* BSi2N [Pmm2]: LAK volume 11 Å³/atom